First-principles data

alpha-Al₂O₃, vanadium substitutional on aluminum, defect charge -1, electron spin 3/2, point symmetry ~C3 / HSE06 / N↑ − N↓ summed over all Al atoms: 0.05 electrons / N↑ − N↓ summed over all O atoms: 0.30 electrons / N↑ − N↓ summed over all V atoms: 2.65 electrons
silicon dangling bond backed by one germanium, one oxygen and one silicon atom near the interface of HfO₂/SiO₂ on Si₀.₇₅Ge₀.₂₅(001) strained to the silicon lattice, 0.6 Å into the Si0.75Ge0.25 from interface 1, the upper (001) face of Si0.75Ge0.25 against SiO2, total charge 0, reaction: Si-H + H2S → Si-SH + H2 / r2SCAN + harmonic transition-state theory (remark: one path at one site in one model; an end point may not be fully relaxed; the products have a lower arrangement; only H's modes are counted; no tunnelling; not checked against measurements) / reverse H/D kinetic isotope effect at 125 °C: 2.0 / reverse H/D kinetic isotope effect at 400 °C: 2.0
a-In–Ga–Zn–O with cation ratio In:Ga:Zn = 1:2:1, O atom (bonded to 1 In and 2 Ga at 1.82 to 2.10 Å) (the 2nd highest in coupling of 3 such), sample 5, generated by quenching, no defect introduced / r²SCAN (remark: such values missed their lab check; a learned potential made the glass) / ¹⁷O quadrupolar coupling constant C_Q: 5.48 MHz / asymmetry parameter η of the electric field gradient tensor: 0.43
amorphous oxide of Ga and Zn in the atomic ratio 2:1, Zn atom (bonded to 3 O and 2 H; to 4 O without the defect; 1.73 Å from the defect) at an O vacancy holding two H (charge 0; as two H on metals; the missing O was bonded to 2 Ga and 1 Zn; nearest metals Ga at 1.7 Å, Zn at 1.8 Å, Ga at 2.1 Å, Ga at 3.0 Å and Ga at 3.3 Å) / LAK on r2SCAN geometries (remark: such values missed their lab check; a learned potential made the glass) / electric quadrupole interaction constant C_Q(⁶⁷Zn): 20.2 MHz
gaseous GeCl3(NEt2), name: trichloro(diethylamino)germane / G0W0@ωB97X-D3(BJ)//ωB97X-D3(BJ) (remark: not checked against measurements) / ionization energy of occupied level 17, counted from the highest, degenerate levels grouped: 21.4 eV / ionization energy of occupied level 18, counted from the highest, degenerate levels grouped: 23.5 eV / ionization energy of occupied level 19, counted from the highest, degenerate levels grouped: 24.7 eV / ionization energy of occupied level 20, counted from the highest, degenerate levels grouped: 25.0 eV / ionization energy of occupied level 21, counted from the highest, degenerate levels grouped: 26.1 eV / ionization energy of occupied level 22, counted from the highest, degenerate levels grouped: 28.3 eV
clean Si0.5Ge0.5(001)-2×1, strained to the lattice of Si (−2.0%), reaction BH3(g) → BH2* + H* (dissociative adsorption; BH2 goes to the Ge atom and H to the Si atom) at the two atoms of one dimer (bare Si and bare Ge), 2.36 nm² cell / r2SCAN+rVV10 (remark: one random arrangement of the alloy; other bonds change too) / d(B-Ge) of the new bond, product: 1.99 Å / d(H-Si) of the new bond, product: 1.50 Å
CdF₂(111) surface, top Cd atom (originally bonded to 7 F) carrying 2 Br (the surface has 2 F fewer), 1.50 nm² supercell / r2SCAN+rVV10 / q_Bader(Cd): 1.39 e / net Bader charge of all ligands: -1.04 e / Δz(Cd), outward positive: 0.05 Å / length of the shortest bond between Cd and a surface atom: 2.30 Å / Nb(Cd–surface), remaining: 5
HfO₂ in the polar orthorhombic Pca2_1 structure with Y replacing 12.5% and Ti replacing 6.25% of the cations, charge-balanced by vacancies on 3.12% of the O sites, stress-free, one Hf₂₆Y₄Ti₂O₆₂ SQS, homogeneous ferroelectric reversal, oxygen shifting across the cation planes via the Pbcm phase / r²SCAN (remark: the same calculation in r2SCAN+rVV10 missed its lab check; the polar phase is strongly distorted; real films switch at far lower fields) / intrinsic Ec from the steepest slope of the path (forward): 16.9 MV/cm / theoretical intrinsic coercivity from the steepest slope of the polarization-reversal path, backward: 26.1 MV/cm